DFT results

Task: estimate the PBE+D3 result for Cd6Te3SSe2 (Cm, no. 8) (remark: doubtful: it includes the strain energy of another functional's geometry).
Answer: ΔE_f -0.51 eV per atom

Q: What does PW91 give for InGaAl4P6 (C222, no. 21) (remark: doubtful: it includes the strain energy of another functional's geometry)?
A: The ΔE_f is -0.55 eV per atom.

Task: estimate the DFT-PBE result for CaCuP (P6_3/mmc, no. 194) (remark: doubtful: it includes the strain energy of another functional's geometry).
Answer: ΔE_f -0.88 eV per atom

Q: What does PET-OMat-S (machine-learned potential) give for Ni2GaAs (Pmc21)?
A: The ΔE_f is -0.32 eV per atom.